Simulation summary

PBEsol+DMFT run on TiPtGe (P63mc) finished: largest lasting moment of a d shell in the paramagnet = 0.104 μB, largest instantaneous moment of a d shell = 1.607 μB, mass enhancement of the quasiparticles = 1.183